Calculated properties

formula & case & theory & remark & result \\
\hline
hydrogenated amorphous silicon carbide (SiC:H) with 42% H (modelled as Si40C44H60) & one Xe atom, at one cell's bottleneck, in a ring of 9 Si and 9 C atoms, centred 1.31 Å from the nearest atom of the undisturbed glass, closest contact Xe to H 2.27 Å, at the transition state & r²SCAN+rVV10 & the glass is a bond-switching model & highest harmonic vibrational wavenumber of the guest in the rigid glass 160 1/cm; 2nd highest guest harmonic frequency in the frozen-host approximation 100 1/cm \\
SnO$_2$ in non-crystalline form & one Ar atom, at one cell's lowest site, centred 1.93 Å from the nearest atom of the undisturbed glass, closest contact Ar to O 2.56 Å, at rest & r²SCAN+rVV10 & a learned potential made the glass & highest harmonic vibrational wavenumber of the guest in the rigid glass 260 1/cm; 2nd highest guest harmonic frequency in the frozen-host approximation 220 1/cm; harmonic wavenumber ν̃ of the 3rd highest guest mode in a rigid glass matrix 160 1/cm \\
GeS$_2$ in non-crystalline form & one N2 molecule, at one cell's bottleneck, centred 2.48 Å from the nearest atom of the undisturbed glass, closest contact N to S 2.76 Å, at the transition state & r²SCAN+rVV10 & a learned potential made the glass; one of the path's saddles is unconfirmed, so the barrier may be too low & highest harmonic vibrational wavenumber of the guest in the rigid glass 2470 1/cm; 2nd highest guest harmonic frequency in the frozen-host approximation 230 1/cm; harmonic wavenumber ν̃ of the 3rd highest guest mode in a rigid glass matrix 200 1/cm; 4th highest guest harmonic frequency in the frozen-host approximation 100 1/cm; 5th highest guest harmonic frequency in the frozen-host approximation 70 1/cm \\
Hf$_2$Si$_2$O$_5$N$_2$ in non-crystalline form & one Ar atom, at one cell's lowest site, centred 2.4 Å from the nearest atom of the undisturbed glass, closest contact Ar to O 2.75 Å, at rest & r²SCAN+rVV10 & a learned potential made the glass; the energy may include a settling of the glass & highest harmonic vibrational wavenumber of the guest in the rigid glass 210 1/cm; 2nd highest guest harmonic frequency in the frozen-host approximation 100 1/cm; harmonic wavenumber ν̃ of the 3rd highest guest mode in a rigid glass matrix 70 1/cm \\
amorphous TiSi2O6 & one triplet O2 molecule, at one cell's lowest site, centred 2.61 Å from the nearest atom of the undisturbed glass, closest contact O to Ti 2.57 Å, at rest & r²SCAN+rVV10 & a learned potential made the glass; the search can miss sites where the gas takes an electron or reacts & highest harmonic vibrational wavenumber of the guest in the rigid glass 1620 1/cm; 2nd highest guest harmonic frequency in the frozen-host approximation 180 1/cm; harmonic wavenumber ν̃ of the 3rd highest guest mode in a rigid glass matrix 170 1/cm; 4th highest guest harmonic frequency in the frozen-host approximation 160 1/cm; 5th highest guest harmonic frequency in the frozen-host approximation 100 1/cm; 6th highest guest harmonic frequency in the frozen-host approximation 80 1/cm \\
GeSe$_2$ in non-crystalline form & one He atom, at one cell's lowest site, centred 3.28 Å from the nearest atom of the undisturbed glass, closest contact He to Se 3.29 Å, at rest & r²SCAN+rVV10 & a learned potential made the glass & highest harmonic vibrational wavenumber of the guest in the rigid glass 140 1/cm; 2nd highest guest harmonic frequency in the frozen-host approximation 90 1/cm; harmonic wavenumber ν̃ of the 3rd highest guest mode in a rigid glass matrix 90 1/cm \\